* SrCuSi2O6 [P4/m]: r²SCAN largest local moment 0.67 μB, magnetization 0.00 T, magnetic energy difference ΔE = E_other − EFM (lowest-energy other order) -7 meV per magnetic atom
* CsFePO4 [Pnma]: r²SCAN+rVV10 largest local moment 3.23 μB, magnetization 0.00 T, magnetic energy difference ΔE = E_other − EFM (lowest-energy other order) -8 meV per magnetic atom